Formula & Space group & Theory & Mean distance d$_{avg}$ of the 4 nearest atoms from the In site [Å] \\
\hline
monoclinic ordered Ga0.25Al0.25In0.5Sb & Cm & r2SCAN meta-GGA & 2.823 \\
Al$_2$As$_3$In$_2$P & Cm, #8 & r2SCAN meta-GGA & 2.588 \\
CuInY & C2/m, #12 & r2SCAN meta-GGA & 2.772 \\